AlRhF<sub>6</sub> (R-3, No. 148) by r²SCAN → density 4.555 g/cm³, mean distance to the nearest neighbour 1.829 Å, lattice constant a 4.851 Å, lattice constant c 13.09 Å, mean distance from Rh to its 6 nearest neighbours 1.981 Å, mean distance from Al to its 6 nearest neighbours 1.807 Å
CaRu3SnGe (P-6m2) by PBEsol → net moment 0.16 μB per atom